DFT results

crystal & space group & case & functional & electron-phonon coupling parameter & electronic mean free path at room temperature [nm] \\
\hline
face-centered cubic Pd & - & at 5 gigapascals & DFT (PBEsol) & 0.329 & 8.115 \\
InPt$_3$ & Pm-3m, No. 221 & keeping the Ag$_3$In lattice & DFT (PBEsol) & 0.633 & 3.110 \\
full-Heusler AlRu$_2$Ti & - & - & r2SCAN meta-GGA & 0.523 & 4.006 \\
rock-salt HfN & Fm-3m, No. 225 & (110) biaxial strain, ε = -1.2% & DFT (PBEsol) & 0.698 & 6.385 \\
L12 LuAl3 & Pm-3m & - & r2SCAN meta-GGA & 0.244 & 20.45 \\
ZnAu & Pm-3m, No. 221 & keeping the CuZn lattice & r2SCAN meta-GGA & 0.254 & 27.76 \\
YP & Fm-3m, No. 225 & - & DFT (PBEsol) & 0.105 & 30.68 \\
C15 W$_2$Zr & - & (110) biaxial strain, ε = +0.5% & DFT (PBEsol) & 0.218 & 13.98 \\